BaPtSb (P6̄m2)
functional: PBE
remark: without LO-TO splitting
highest optical phonon frequency at Γ: 165 cm⁻¹

Au2CuSn3 (C2/m)
functional: PBEsol
electronic density of states near the Fermi level (within about 0.4 eV): 0.386 states/eV per atom

Sc₅In₂N₇ (C2/m)
functional: PBEsol
E_form: -1.4 eV/atom

PdNi₂ (P6₃/mmc), at 7.5 GPa
functional: PBEsol
total magnetic moment per atom: 0.5 μ_B/atom

Ni₂OSe (R3̄m)
functional: r2SCAN
electronic density of states near the Fermi level (within about 0.2 eV): 0.657 states/eV per atom
mean Fermi velocity ⟨vF⟩: 3.220 10⁵ m/s

KSrAl₇Ge (P4mm)
functional: PBEsol
remark: doubtful: it includes the strain energy of another functional's geometry
E_form: -0.1 eV/atom

WMo₃Se₂Te₆ (Cm), -0.5% uniaxial strain along [010]
functional: rev-vdW-DF2
longest W bond length in the first coordination shell: 2.732 angstrom
mean lateral strain ε_lat: 0.104 %

RuSi₂ (Fm3̄m), on the lattice of NiSi2
functional: PBE
electronic density of states near the Fermi level (within about 0.2 eV): 0.643 states/eV per atom
mean Fermi velocity ⟨vF⟩: 6.161 10⁵ m/s